CaS2Sn [#11] / r2SCAN+rVV10 / modulus of elasticity in shear 30.3 GPa / tensile modulus 75.2 GPa / Poisson's ratio (μ) 0.24 / ρ 3.91 g/cm3 / hydrostatic bulk modulus 47.6 GPa / A^U 0.69
Ca2Ag7 [Cmcm] / r²SCAN / bare intraband plasma frequency ħω_p 4.70 eV / lowest principal unscreened plasma frequency 4.45 eV / lowest volume plasmon energy Ep 8.51 eV / −Re(ε)/Im(ε) at a wavelength of 633 nm 2.4 / solar absorptance αs (opaque) 20 % / visible transmittance T_vis at a film thickness of 10 nm 49 %
AlB2Ir5La2 [#127] / r²SCAN / imaginary part of the dielectric constant due to interband transitions at 0.5 eV 48 / imaginary part of the dielectric constant due to interband transitions at 0.75 eV 42 / imaginary part of the dielectric constant due to interband transitions at 1 eV 26 / imaginary part of the dielectric constant due to interband transitions at 1.25 eV 17 / imaginary part of the dielectric constant due to interband transitions at 1.5 eV 17 / imaginary part of the dielectric constant due to interband transitions at 2 eV 17
TlPbCo2Cl8 [R-3] / r²SCAN / mean Co spin magnetic moment including the spin polarization it induces 3.49 Bohr magnetons